Calculated properties

Sc4ZrN4 (I4/m)
functional: phonons alone in r²SCAN, at 300 K
electron λ_mfp (300 K, r2SCAN): 8.7 nm

CoPt4 (I4/mmm)
functional: r2SCAN
shear modulus: 84 GPa
Young's modulus: 226 GPa

Ta4SiB (P4/mcc), (1 0 0) surface plane
functional: r2SCAN
specific surface energy: 3.11 J/m²

Zn4TeSe3 (R3m), (11-20) surface plane
functional: r2SCAN
valence band maximum below the vacuum level: 5.67 eV

Mn5C2 (C2/c), non-spin-polarized
functional: r²SCAN+rVV10
density: 8.12 g cm⁻³
atomisation energy per atom: 4.48 eV atom⁻¹
total DOS at the Fermi energy: 0.971 per eV per atom
expt.: Mn5C2 (C2/c): density 7.36 g/cm³ (X-ray)

chalcopyrite CuBSe2 (I-42d)
functional: r²SCAN with independent particles and HSE06's gap, where absorption reaches 1 per μm
remark: 0.66 eV above the gap
E(α = 1 μm⁻¹): 3.04 eV

Gd3GaO6 (Cmc21)
functional: r²SCAN, for one domain at 0 K
absolute c-axis piezoelectric strain coefficient d_33: 1.2 pC/N

LiNiTiO4 (Imma)
functional: r²SCAN+U
enthalpy of formation: -2.26 eV atom⁻¹

CaP (P-62m)
functional: r2SCAN
atomic volume: 24.1 Å3/atom

CsMgP (P4/nmm)
functional: HSEsol
theoretical lowest direct bandgap: 1.97 eV
bandgap calculated with spin–orbit coupling (SOC): 1.90 eV
density: 3.71 g cm⁻³
formation energy with respect to competing phases: -147 meV per atom

FeAl3Si2 (Pbcn), (100) surface, no spin
functional: r2SCAN
specific surface energy: 1.42 J/m²

PbMgF4 (Cmc21)
functional: PBE0
ε_s: 31.0